bare Ru(0001), reaction MoO2(acac)2 → MoO(acac)2* + O* (MoO2(acac)2 = bis(acetylacetonato)dioxomolybdenum), 1.57 nm² cell
functional: r2SCAN+rVV10
remark: this method missed its lab check on barriers; an unconfirmed saddle
transition-state energy (relative to the separated reactants): -3.73 eV

TiN (100), bare, reaction Ru(chd)(CO)3 → C9H7O3Ru* + H* (by C-H scission, on the surface's metal atoms; Ru(chd)(CO)3 = tricarbonyl(1,3-cyclohexadiene)ruthenium) at a full inhibitor layer of ethanol (bound by EtOH → C2H5O* + ½ H2; 6.7 per nm²), 1.78 nm² cell, gas at 10 Pa
functional: transition-state theory on optB88-vdW//r2SCAN+rVV10
remark: not checked against measurements; from a constrained structure, not a true saddle; its electronic state is in doubt; with estimated vibrations
Arrhenius activation energy of the reaction from the adsorbed state (250 °C): 3.54 eV
log10 of the rate constant of the reaction from the adsorbed state in s⁻¹ (250 °C): -21.8

methylated amorphous SiO2 (a model of SiOCH), with 2.8 Si-CH3 and 1.4 OH per nm², reaction O-H* + Ir(MeCp)(chd) → O-Ir(chd)* + MeCpH (Ir(MeCp)(chd) = (1,3-cyclohexadiene)(methylcyclopentadienyl)iridium), 1.45 nm² cell, gas at 10 Pa
functional: transition-state theory on optB88-vdW//r2SCAN+rVV10
remark: r2SCAN+rVV10 missed its lab check on sticking probabilities; one patch of a glass that a learned potential made; the slab may have a lower form
Arrhenius activation energy of the reaction from the adsorbed state (250 °C): 1.25 eV
log10 of the rate constant of the reaction from the adsorbed state in s⁻¹ (250 °C): 0.6
log10 of the reverse rate constant in s⁻¹ (250 °C): 6.8
log10 of the reaction probability per collision (250 °C): -10.0

clean, unfunctionalized surface of amorphous HfO2, reaction [C6H5N]H* + Ru(EtCp)2 → [C6H5N]Ru(EtCp)* + EtCpH (Ru(EtCp)2 = bis(ethylcyclopentadienyl)ruthenium) at a full inhibitor layer of aniline (bound by aniline → C6H6N* + H*; 1.7 per nm²), 1.19 nm² cell, gas at 10 Pa
functional: transition-state theory on optB88-vdW//r2SCAN+rVV10
remark: not checked against measurements; crowded by its periodic images; one patch of a glass that a learned potential made; with estimated vibrations
log10 of the net rate per site in s⁻¹, ignoring competing reactions (150 °C): -24.4
log10 of the net rate per site in s⁻¹, ignoring competing reactions (250 °C): -19.8
log10 of the net rate per site in s⁻¹, ignoring competing reactions (350 °C): -16.7

dimerized (100) face of Si0.5Ge0.5 (2×1 reconstruction, every dimer atom singly H-terminated), reaction Si-H* + SiCl4 → Si-Cl* + SiHCl3, 1.22 nm² cell, gas at 10 Pa
functional: transition-state theory on ωB97M-V//r2SCAN+rVV10
remark: r2SCAN+rVV10 missed its lab check on sticking probabilities; one random arrangement of the alloy; with estimated vibrations
log10 of the rate constant of the reaction from the adsorbed state in s⁻¹ (250 °C): -4.8

non-crystalline Al2O3 with 7.2 surface OH groups per square nanometer, reaction O-H* + Ru(EtCp)(NC4H4) → O-Ru(NC4H4)* + EtCpH (Ru(EtCp)(NC4H4) = (ethylcyclopentadienyl)(pyrrolyl)ruthenium), 1.11 nm² cell, gas at 10 Pa
functional: transition-state theory on optB88-vdW//r2SCAN+rVV10
remark: r2SCAN+rVV10 missed its lab check on sticking probabilities; a lower path may exist; an upper limit; one patch of a glass that a learned potential made; the slab has a lower form
log10 of the net rate per site in s⁻¹, ignoring competing reactions (150 °C): -20.9
log10 of the net rate per site in s⁻¹, ignoring competing reactions (250 °C): -13.4
log10 of the net rate per site in s⁻¹, ignoring competing reactions (350 °C): -8.5
log10 of the net rate per site in s⁻¹, ignoring competing reactions (450 °C): -6.2

O-precovered W(110) (θ = 0.5 ML, threefold hollows, 2×1 structure), reaction RuCp2 → Ru(C5H5)* + C5H5* (RuCp2 = bis(cyclopentadienyl)ruthenium), 1.13 nm² cell
functional: r2SCAN+rVV10
remark: this method missed its lab check on barriers; a lower path may exist; the saddle may be that of another motion
activation barrier (from the adsorbed state): 1.63 eV
transition-state energy (relative to the separated reactants): 0.84 eV

bare molybdenum(110), reaction Si(OH)(OtBu)3 → Si(OH)(OtBu)2* + OtBu* (Si(OH)(OtBu)3 = tris(tert-butoxy)(hydroxy)silane) at a full inhibitor layer of butanethiol (bound by BuSH → C4H9S* + ½ H2; 5.9 per nm²), 1.54 nm² cell, gas at 10 Pa
functional: transition-state theory on optB88-vdW//r2SCAN+rVV10
remark: not checked against measurements; a structure isn't fully relaxed; a surface atom is drawn up, over an unknown barrier; from a constrained structure, not a true saddle; the final products' energy is unknown; with estimated vibrations
log10 of the net rate per site in s⁻¹, ignoring competing reactions (150 °C): -115.1
log10 of the net rate per site in s⁻¹, ignoring competing reactions (250 °C): -93.9
log10 of the net rate per site in s⁻¹, ignoring competing reactions (350 °C): -79.5

hydroxylated (0001) surface of hexagonal La2O3 with 10.0 OH groups per nm², reaction Ru(tmm)(CO)3 → RuC7H6O3* (in which the surface's O-H bond parts; Ru(tmm)(CO)3 = tricarbonyl(trimethylenemethane)ruthenium) at a full inhibitor layer of butanethiol (bound by BuSH + OH* → C4H9S* + H2O; 5.8 per nm²), less one molecule per cell,, 1.20 nm² cell, gas at 10 Pa
functional: transition-state theory on r2SCAN+rVV10
remark: not checked against measurements; a higher saddle may lie on the way; an unconfirmed saddle; other bonds change too; the product can fall back, so it assumes a further step that takes 1 s; the slab has a lower form; the surface has many forms, and lower ones may exist; with estimated vibrations
log10 of the net rate per site in s⁻¹, ignoring competing reactions (150 °C): -32.8
log10 of the net rate per site in s⁻¹, ignoring competing reactions (250 °C): -29.4
log10 of the net rate per site in s⁻¹, ignoring competing reactions (350 °C): -27.1

bare Cu(111), reaction TiI4 → TiI3* + I* at a full inhibitor layer of butanethiol (bound by BuSH → C4H9S* + ½ H2; 6.1 per nm²), less one molecule per cell,, 1.48 nm² cell
functional: r2SCAN+rVV10
remark: not checked against measurements; an inhibitor lifts off the surface, over an unknown barrier; from a constrained structure, not a true saddle; includes a rearrangement of the surface; other bonds change too; the inhibitors move aside, over an unknown barrier; the top may be a constrained point on the way into the layer
transition-state energy (relative to the separated reactants): 0.67 eV
shift of the transition-state energy by the inhibitor (inhibited less uninhibited surface, each at its best site): 3.71 eV

wurtzite CoO(0001) with 5.7 bridging OH per nm² (a model of native cobalt oxide), MoCl5 adsorbed on a full inhibitor layer of aniline (bound by aniline + OH* → C6H6N* + H2O; 3.6 per nm²), less one molecule per cell,, 1.40 nm² cell
functional: r2SCAN+rVV10
remark: the reference layer relaxed to a lower form
shortest distance from the molecule's Cl to the surface's H: 2.50 Å
shortest distance from the molecule's Cl to the surface's Co: 2.45 Å
height of the precursor's Mo above the undisturbed layer's top heavy atom: -1.3 Å
net Bader charge of the adsorbed molecule: -1.04 e

amorphous WO3 with 4.1 OH per nm² (a model of tungsten's native oxide), reaction O-H* + MoO2Cl2 → O-MoO2Cl* + HCl at a full inhibitor layer of butylphosphonic acid (bound by BuPO3H2 + OH* → PC4H10O3* + H2O; 1.4 per nm²), less one molecule per cell,, 1.46 nm² cell
functional: HSE06-D3(BJ)//r2SCAN+rVV10
remark: not checked against measurements; one patch of a glass that a learned potential made
reaction energy (from the separated reactants to the adsorbed products): -0.44 eV
reaction energy (from the separated reactants to the separated products): -0.28 eV